Computed values

| Crystal | Space group | System | Functional | Remark | Result |
|---|---|---|---|---|---|
| one adsorbed Bi atom on the bare (100) surface of ZrN | - | - | r2SCAN+rVV10 | the program warned about an electronic state | distance to the nearest Zr atom (at the easiest hop's saddle) 3.08 Å; height above the clean surface's outermost atom (at the easiest hop's saddle) 2.64 Å; Bader charge (at the easiest hop's saddle) -0.76 e; magnitude of its Hirshfeld spin moment (at the easiest hop's saddle) 0.81 μB |
| oxygen vacancy near the a-Al2O3/a-SiO2 interface | - | 6.1 Å into the amorphous SiO2 from interface 1, total charge +1, reaction: among the atoms of Si-H-Si, a step that breaks Si-H and forms O-H | HSE06 hybrid DFT | one path at one site in one model; may include a change elsewhere in the stack; not checked against measurements | reaction energy (final less initial state) 2.16 eV |
| cobalt interstitial in amorphous TiSi2O6 | - | in the 0 charge state, mean over the most stable site of each cell | r2SCAN meta-GGA | not checked against measurements; a learned potential made the glass; charge or spin leaves the guest in some cells | solution energy (against bulk Co) 1.85 eV; solution energy (against a free Co atom) -2.77 eV |
| monoclinic zirconium(IV) oxide | P21/c | hafnium on the zirconium site paired with tantalum on the zirconium site, charge 0, spin 1/2, about C1 symmetry, nucleus: O with 1 Ta at 2.12 Å, 1 Hf at 2.16 Å and 2 Zr at 2.26 to 2.28 Å, 2.12 Å from the atom with the most spin | r2SCAN on HSE06 geometries | - | quadrupole coupling eQVzz/h of ¹⁷O 1.12 MHz; net spin on the atom (in its Voronoi cell) 0.028 electrons |
| amorphous mixed oxide of indium, gallium and zinc in the atomic proportions 1:4:1 | - | O atom (bonded to 1 In, 1 Ga and 1 Zn; 2.94 Å from the defect) at interstitial H (charge -1; as H on metal; nearest metals Zn at 1.7 Å, In at 1.8 Å, Ga at 2.8 Å, Ga at 2.9 Å and Ga at 3.4 Å) | r2SCAN meta-GGA | not checked against measurements; a learned potential made the glass; usually not the lowest form at this charge; without the cell's charged background, about 0.2 eV higher per unit of positive charge; with the core hole its sign may differ | initial-state O 1s binding-energy shift (relative to its element's mean in the defect-free film) -0.29 eV; initial-state O 1s binding-energy shift (relative to the same atom without the defect) -0.22 eV |
| diamond (carbon) | - | chlorine at a substitutional site, overall spin moment 2 μB when the defect charge is -1, 1 μB when it is -2 | HISS | this method missed its lab check | transition level above valence band (-1/-2) 5.83 eV; transition level below conduction band (-1/-2) 0.19 eV |
| aqueous reaction of H3PO4 with Si(NH2)3–NH2 (a molecular model of silicon nitride) to cleave the Si–N linkage | - | 4 extra explicit H2O, [etchant] = 1 M, second alternative to the lowest path found, associative | r2SCAN-D4/SMD//B3LYP-D4 | this method missed its lab check; ωB97M-V's Si-N barriers are far below those from measured etch rates | Gibbs energy barrier at 25 °C (largest rise from the reactants or any minimum reached first) 50.5 kJ/mol |
| the reaction SiHCl3* → SiHCl2* + Cl* on Co/Si-terminated CoSi(100) precovered with 3.4 CO per nm² | - | 1.17 nm² cell | RPBE//rev-vdW-DF2 | not checked against measurements; an adsorbed state may be short-lived | reaction energy (each species adsorbed separately) -0.23 eV |